Computed values

1. Nb2F5 (space group Im-3m): DFT-r2SCAN largest atomic moment 0.06 μB
2. NbMnSi (space group P-62m): DFT-r2SCAN largest atomic moment 2.82 μB, magnetisation 0.00 T, size of the spin polarisation at Fermi level 0.00 %, lead of parallel spins over the best other order -80 meV per magnetic atom
3. Ni2MoO6 (space group Pbcn): r²SCAN+U (remark: the magnetic order is undecided) largest atomic moment 1.61 μB, magnetisation 0.00 T, lead of parallel spins over the best other order 0.0 meV per magnetic atom
4. CoTeSe (space group Pca2_1): DFT-r2SCAN largest atomic moment 1.13 μB, magnetisation 0.20 T, size of the spin polarisation at Fermi level 93 %, lead of parallel spins over the best other order 92 meV per magnetic atom